Simulation summary

With DFT (r2SCAN), we obtain for an extra Au atom in organosilicate low-k glass (SiCOH) with one methyl group bonded to each Si (q = +2, ensemble mean over amorphous models, lowest-energy site in each) (remark: the glass is a bond-switching model) an electrons lost by Au according to Bader charge analysis of 0.56 e and a N↑ − N↓ of 1 μB.
Calculations on Au on N's site in TiTaN2 (space group I41/amd) (an ordered alloy) with DFT (r2SCAN) yield a QTAIM atomic charge q(Au) of -1.05 e, an Au magnetic moment of 0 μB, a relaxation volume ΔV<sub>rel</sub> of 17.5 Å3, a closest Au-Ti contact of 2.38 Å, a closest Au-Ta contact of 2.48 Å and a closest Au-N contact of 2.91 Å.